Computed values

* HfTiN in Cmmm: DFT-PBEsol atomic volume 13.5 Å³/atom
* monoclinic yttrium gallium aluminum nitride YGa2AlN4 in P2/m, no. 10: DFT-PBE atomic volume 10.9 Å³/atom
* monoclinic ordered Si0.625Ge0.375 in Cm, no. 8: GFN1-xTB (tight binding) atomic volume 23.8 Å³/atom
* C14 ZrMn2 in P63/mmc, no. 194: MACE-MPA-0 (machine-learned potential) atomic volume 14.5 Å³/atom